Simulation summary

We ran HSE06 on tetragonal (P42/nmc) HfO2 co-doped with Y on 6.25% and Si on 3.12% of the cation sites, with compensating vacancies on 1.56% of the O sites (unstressed, disorder represented by a single Hf29Y2SiO63 quasirandom cell) (remark: not checked against measurements; the tetragonal cell is distorted, and is tetragonal only on average) and found that its pseudocubic lattice parameter, shortest axis is 5.083 angstrom, its intermediate pseudocubic lattice parameter is 5.105 angstrom and its long-axis lattice parameter of the pseudocubic cell is 5.158 angstrom.

When the reaction CCH2CH2CCCH2CHC* → CCH2CH2C* + CCH2CHC* on Ir(211) is calculated with harmonic transition-state theory on r2SCAN+rVV10//rev-vdW-DF2 (remark: the same calculation in rev-vdW-DF2 missed its lab check on barriers), the log10 k_fwd (s⁻¹) at 200 °C is -1.2, the log10 k_fwd (s⁻¹) at 300 °C is 1.3, the log10 k_fwd (s⁻¹) at 400 °C is 3.0 and the log10 of the reverse rate constant in s⁻¹ at 300 °C, per site at unit coverages is -3.1.